Calculated properties

Q: What does r²SCAN give for a neutral missing Mo atom in orthorhombic Zn$_{3}$MoN$_{4}$ (No. 31) (under molybdenum-rich conditions)?
A: The ΔM$_{tot}$ is 0.0 Bohr magnetons.

Task: estimate the r2SCAN with HSE06 band edges result for a Nb-on-W substitution in rhombohedral Sr$_{3}$WO$_{6}$ (No. 148) (3b site (0, 0, 0.5)).
Answer: zero-phonon line (ZPL) for electron capture at q = 0 3.63 eV, Franck–Condon shift for electron capture at charge 0 1.31 eV, average phonon energy for electron capture in charge state 0 49 meV, lower bound on the Huang–Rhys factor S for electron capture in charge state 0 26.9, classical barrier height E$_{b}$ for radiationless electron capture at defect charge 0 1.04 eV and emission peak energy for radiative electron capture in charge state 0 2.33 eV